Simulation summary

When the reaction Co(tmeda)Cl2(g) + 5/3 Al(CH3)3(g) → CoAl(s) + 2/3 AlCl3(g) + 9/2 C2H4(g) + 2 HCN(g) + 11/2 H2(g) (tmeda: tetramethylethylenediamine) is calculated with RPBE//rev-vdW-DF2 (remark: this method missed its lab check, putting depositions too far uphill), the E_elec(products) − E_elec(reactants) is 4.10 eV, the ΔG at 200 °C with each gas at 1 bar is -3.58 eV, the ΔG at 300 °C with each gas at 1 bar is -4.88 eV and the ΔG at 400 °C with each gas at 1 bar is -6.19 eV. We ran RPBE//rev-vdW-DF2 on TiSi2 deposition via Ti(C6H6)2(g) + 2 SiH4(g) → TiSi2(s) + C6H6(g) + 3 C2H2(g) + 4 H2(g) (remark: this method missed its lab check, putting depositions too far uphill) and found that its E_elec(products) − E_elec(reactants) is 4.60 eV, its ΔG at 200 °C with each gas at 1 bar is 0.91 eV, its ΔG at 300 °C with each gas at 1 bar is 0.21 eV and its ΔG at 400 °C with each gas at 1 bar is -0.49 eV. We ran r2SCAN+rVV10//rev-vdW-DF2 on the reaction IrCp(CO)2(g) + 1/2 H2(g) → Ir(s) + CpH(g) + 2 CO(g) (remark: this method missed its lab check, putting depositions too far uphill) and found that its E_elec(products) − E_elec(reactants) is 1.28 eV, its ΔG at 200 °C with each gas at 1 bar is 0.16 eV, its ΔG at 300 °C with each gas at 1 bar is -0.07 eV and its ΔG at 400 °C with each gas at 1 bar is -0.29 eV. We ran RPBE//rev-vdW-DF2 on the reaction MoOCl4(g) + 4 SiH2I2(g) → MoSi2(s) + SiCl4(g) + SiI2(g) + H2O(g) + 6 HI(g) (remark: this method missed its lab check, putting depositions too far uphill) and found that its E_elec(products) − E_elec(reactants) is 1.41 eV, its ΔG at 200 °C with each gas at 1 bar is -0.97 eV, its ΔG at 300 °C with each gas at 1 bar is -1.43 eV and its ΔG at 400 °C with each gas at 1 bar is -1.89 eV. We ran RPBE//rev-vdW-DF2 on the reaction TiI4(g) + 4/3 (CH3)2NNH2(g) → TiN(s) + 4/3 CH3NCH2(g) + 1/6 N2(g) + 4 HI(g) (remark: this method missed its lab check, putting depositions too far uphill) and found that its E_elec(products) − E_elec(reactants) is 1.61 eV, its ΔG at 200 °C with each gas at 1 bar is -1.08 eV, its ΔG at 300 °C with each gas at 1 bar is -1.50 eV and its ΔG at 400 °C with each gas at 1 bar is -1.94 eV. We ran optB88-vdW//rev-vdW-DF2 on the reaction NiCp(NO)(g) + 12/5 SiH2Cl2(g) → NiSi(s) + 4/5 CpH(g) + 7/5 SiCl2(g) + CO(g) + 2 HCl(g) + NH3(g) (remark: this method missed its lab check, putting depositions too far uphill) and found that its E_elec(products) − E_elec(reactants) is 0.85 eV, its ΔG at 200 °C with each gas at 1 bar is -1.08 eV, its ΔG at 300 °C with each gas at 1 bar is -1.49 eV and its ΔG at 400 °C with each gas at 1 bar is -1.89 eV. When the reaction Mo(PF3)6(g) + 2/3 O3(g) → Mo(s) + 2 POF3(g) + 4 PF3(g) is calculated with r2SCAN+rVV10//rev-vdW-DF2 (remark: this method missed its lab check, putting depositions too far uphill), the E_elec(products) − E_elec(reactants) is -3.09 eV, the ΔG at 200 °C with each gas at 1 bar is -6.75 eV, the ΔG at 300 °C with each gas at 1 bar is -7.45 eV and the ΔG at 400 °C with each gas at 1 bar is -8.13 eV. We ran r2SCAN+rVV10//rev-vdW-DF2 on the reaction Cu(acac)2(g) + 3/2 [AlI3]2(g) + 5/2 H2(g) → CuAl(s) + 2 Al(acac)I2(g) + 5 HI(g) (acac: acetylacetonate) (remark: this method missed its lab check, putting depositions too far uphill) and found that its E_elec(products) − E_elec(reactants) is 0.40 eV, its ΔG at 200 °C with each gas at 1 bar is -1.14 eV, its ΔG at 300 °C with each gas at 1 bar is -1.42 eV and its ΔG at 400 °C with each gas at 1 bar is -1.69 eV. We ran rev-vdW-DF2 on the reaction Co(acac)3(g) + 2 SiH4(g) → CoSi2(s) + 3 CH3CCH(g) + 6 CO(g) + 17/2 H2(g) (acac: acetylacetonate) (remark: this method missed its lab check, putting depositions too far uphill) and found that its E_elec(products) − E_elec(reactants) is 13.25 eV, its ΔG at 200 °C with each gas at 1 bar is 1.38 eV, its ΔG at 300 °C with each gas at 1 bar is -0.72 eV and its ΔG at 400 °C with each gas at 1 bar is -2.82 eV. When the reaction Ti(CH3)2Cp2(g) → TiC(s) + 7 C(s) + 4 CH4(g) is calculated with optB88-vdW//rev-vdW-DF2 (remark: this method missed its lab check, putting depositions too far uphill), the E_elec(products) − E_elec(reactants) is -5.45 eV, the ΔG at 200 °C with each gas at 1 bar is -7.22 eV, the ΔG at 300 °C with each gas at 1 bar is -7.56 eV and the ΔG at 400 °C with each gas at 1 bar is -7.87 eV. We ran rev-vdW-DF2 on the overall reaction ScI3(g) + (5/2) SiH3Cl(g) = ScSi(s) + (3/2) SiI2(g) + (5/2) H2(g) + (5/2) HCl(g) (remark: this method missed its lab check, putting depositions too far uphill) and found that its E_elec(products) − E_elec(reactants) is 3.84 eV, its ΔG at 200 °C with each gas at 1 bar is 2.06 eV, its ΔG at 300 °C with each gas at 1 bar is 1.73 eV and its ΔG at 400 °C with each gas at 1 bar is 1.38 eV. When the reaction 1/2 [Cu(Me-amd)]2(g) + 1/2 AlI3(g) → Cu(s) + 1/2 AlI(g) + CH3CHNCH3(g) + HCN(g) + HI(g) (Me-amd: N,N'-dimethylacetamidinate) is calculated with rev-vdW-DF2 (remark: this method missed its lab check, putting depositions too far uphill), the E_elec(products) − E_elec(reactants) is 3.03 eV, the ΔG at 200 °C with each gas at 1 bar is 0.86 eV, the ΔG at 300 °C with each gas at 1 bar is 0.47 eV and the ΔG at 400 °C with each gas at 1 bar is 0.08 eV. When the reaction Ta(N(CH3)2)5(g) + (CH3)3CNH2(g) → TaN(s) + CH3C(CH2)CH3(g) + 5/2 C2H2(g) + 5 HCN(g) + 23/2 H2(g) is calculated with RPBE//rev-vdW-DF2 (remark: this method missed its lab check, putting depositions too far uphill), the E_elec(products) − E_elec(reactants) is 15.10 eV, the ΔG at 200 °C with each gas at 1 bar is 0.00 eV, the ΔG at 300 °C with each gas at 1 bar is -2.51 eV and the ΔG at 400 °C with each gas at 1 bar is -5.04 eV. We ran rev-vdW-DF2 on the reaction 5 TaCl5(g) + 7/2 H2(g) + 6 NH3(g) → Ta5N6(s) + 25 HCl(g) (remark: this method missed its lab check, putting depositions too far uphill) and found that its E_elec(products) − E_elec(reactants) is 10.84 eV, its ΔG at 200 °C with each gas at 1 bar is 3.06 eV, its ΔG at 300 °C with each gas at 1 bar is 1.82 eV and its ΔG at 400 °C with each gas at 1 bar is 0.55 eV. We ran rev-vdW-DF2 on the reaction Ni(iPr-dad)2(g) + 5 CH3OH(g) → Ni(s) + 4 HCN(g) + 5 CO(g) + 12 CH4(g) (iPr-dad: 1,4-diisopropyl-1,4-diazabutadiene) (remark: this method missed its lab check, putting depositions too far uphill) and found that its E_elec(products) − E_elec(reactants) is 4.98 eV, its ΔG at 200 °C with each gas at 1 bar is -7.21 eV, its ΔG at 300 °C with each gas at 1 bar is -9.43 eV and its ΔG at 400 °C with each gas at 1 bar is -11.62 eV. When the gas–solid reaction 3 MoBr4(g) + 13 SiCl4(g) + 8 H2(g) → Mo3Si(s) + 12 SiBrCl3(g) + 16 HCl(g) is calculated with RPBE//rev-vdW-DF2 (remark: this method missed its lab check, putting depositions too far uphill), the E_elec(products) − E_elec(reactants) is 5.07 eV, the ΔG at 200 °C with each gas at 1 bar is 1.81 eV, the ΔG at 300 °C with each gas at 1 bar is 1.12 eV and the ΔG at 400 °C with each gas at 1 bar is 0.43 eV.